Computed values

Calculations on Li2ZnGeTe4 (I-4) with HSE06+D3 yield a calculated least direct gap of 2.17 eV, a calculated band gap with spin-orbit coupling of 1.42 eV, a density of 4.94 g/cm³ and an energy above competing phases of 24 meV/atom.
With DFT-HSE06, we obtain for K$_{2}$Hg$_{3}$Ge$_{2}$Se$_{8}$ (Aea2, No. 41) a calculated least direct gap of 2.12 eV and a calculated band gap with spin-orbit coupling of 1.64 eV.
With DFT-HSE06, we obtain for Bi$_{2}$PdO$_{4}$ (P4/ncc, No. 130) a calculated least direct gap of 2.12 eV.
Calculations on Rb$_{2}$CaCl$_{4}$ (I4/mmm, No. 139) with DFT-HSE06 yield a calculated least direct gap of 6.31 eV.